Calculated properties

Si(100)-(2×1) with two Cl per dimer, one on each dimer atom, reaction Ru(tmm)(CO)3 → Ru(tmm)(CO)2* + CO (Ru(tmm)(CO)3 = tricarbonyl(trimethylenemethane)ruthenium), simulation cell cross-section 1.18 nm²
functional: HSE06-D3(BJ)//r2SCAN+rVV10
remark: not checked against measurements
ΔE_rxn (separated reactants → adsorbed products): 1.07 eV
reaction energy between isolated reactants and isolated products: 1.23 eV
energy cost of desorbing the volatile by-product: 0.16 eV

clean a-HfO2 surface, reaction Ru(EtCp)2 → Ru(EtCp)* + EtCp* (Ru(EtCp)2 = bis(ethylcyclopentadienyl)ruthenium), 1.19 nm² surface unit cell, gas-phase pressure of 10 Pa
functional: transition-state theory on ωB97M-V//r2SCAN+rVV10
remark: r2SCAN+rVV10 missed its lab check on sticking probabilities; a lower path may exist; crowded by its periodic images; one patch of a glass that a learned potential made; the product can fall back, so it assumes a further step that takes 1 s
log10 of the net rate per site in s⁻¹ at 150 °C, for this reaction in the absence of competing ones: -18.0
log10 of the net rate per site in s⁻¹ at 250 °C, for this reaction in the absence of competing ones: -12.1
log10 of the net rate per site in s⁻¹ at 350 °C, for this reaction in the absence of competing ones: -9.6
log10 of the net rate per site in s⁻¹ at 450 °C, for this reaction in the absence of competing ones: -8.8

non-crystalline SiO2 with 4.1 surface OH groups per square nanometer, reaction O-[C3H9Si]* + Ru(EtCp)(NC4H4) → O-Ru(NC4H4)* + [C3H9Si]EtCp (Ru(EtCp)(NC4H4) = (ethylcyclopentadienyl)(pyrrolyl)ruthenium) at a full inhibitor layer of (dimethylamino)trimethylsilane (bound by SiMe3(NMe2) + H* → SiC3H9* + C2H7N; 2.8 per nm²), 1.45 nm² surface unit cell, gas-phase pressure of 10 Pa
functional: transition-state theory on optB88-vdW//r2SCAN+rVV10
remark: not checked against measurements; from a constrained structure, not a true saddle; one patch of a glass that a learned potential made; the slab has a lower form; with estimated vibrations
log10[k(250 °C)/s⁻¹] for the adsorbed precursor state reacting: -31.7

bare Ru(0001), RuO4 adsorbed on a full inhibitor layer of butanoic acid (bound by nPrCOOH → C4H7O2* + ½ H2; 6.3 per nm²), 1.57 nm² cell, gas at 10 Pa
functional: transition-state theory on rev-vdW-DF2//r2SCAN+rVV10
remark: not checked against measurements; it binds more strongly between the inhibitors; the adsorbed precursor is ionized, so this holds only at about one per cell; with estimated vibrations
log10 θ_eq of the intact molecule at 250 °C, neglecting reactions: -5.3

β-Si3N4(0001) with 6.0 OH and 6.0 NH per nm², carrying the product of Ru(chd)(CO)3 → Ru(chd)(CO)2* + CO, reaction Ru(chd)(CO)2* + H2 → Ru(chd)(CO)2(H2) (which leaves the surface), simulation cell cross-section 1.50 nm²
functional: rev-vdW-DF2//r2SCAN+rVV10
remark: not checked against measurements; the reference surface relaxed to a lower form; the slab has a lower form
reaction barrier from the adsorbed state: 0.42 eV
apparent barrier (transition state vs. separated reactants): 0.35 eV
ΔE_rxn (separated reactants → adsorbed products): -0.20 eV
reaction energy between isolated reactants and isolated products: 0.25 eV
energy cost of desorbing the volatile by-product: 0.45 eV

pristine TiN(100), reaction Mo(CO)6 → Mo(CO)5* + CO*, 1.16 nm² surface unit cell, gas-phase pressure of 10 Pa
functional: transition-state theory on optB88-vdW//r2SCAN+rVV10
remark: r2SCAN+rVV10 missed its lab check on sticking probabilities; a higher saddle may lie on the way; an unconfirmed saddle; the product can fall back, so it assumes a further step that takes 1 s
log10 of the net rate per site in s⁻¹ at 150 °C, for this reaction in the absence of competing ones: 4.2
log10 of the net rate per site in s⁻¹ at 250 °C, for this reaction in the absence of competing ones: 3.9
log10 of the net rate per site in s⁻¹ at 350 °C, for this reaction in the absence of competing ones: 1.1
log10 of the net rate per site in s⁻¹ at 450 °C, for this reaction in the absence of competing ones: -1.2

bare Cu(111), reaction Ru(tmm)(CO)3 → Ru(tmm)(CO)2* + CO* (Ru(tmm)(CO)3 = tricarbonyl(trimethylenemethane)ruthenium) at a full inhibitor layer of hexanethiol (bound by HexSH → C6H13S* + ½ H2; 6.1 per nm²), less one molecule per cell,, 1.48 nm² cell, gas at 10 Pa
functional: transition-state theory on optB88-vdW//r2SCAN+rVV10
remark: not checked against measurements; an unconfirmed saddle; the inhibitors move aside, over an unknown barrier; with estimated vibrations
log10[k(250 °C)/s⁻¹] for the adsorbed precursor state reacting: -17.4

W(110), with half a layer of O in threefold hollows (2×1), reaction [C6H5N]H* + Ru(EtCp)2 → [C6H5N]Ru(EtCp)* + EtCpH (Ru(EtCp)2 = bis(ethylcyclopentadienyl)ruthenium) at a full inhibitor layer of aniline (bound by aniline → C6H6N* + ½ H2; 3.5 per nm²), 1.70 nm² cell
functional: optB88-vdW//r2SCAN+rVV10
remark: not checked against measurements; from a constrained structure, not a true saddle
apparent barrier (transition state vs. separated reactants): 4.85 eV
reaction barrier from the adsorbed state: 5.51 eV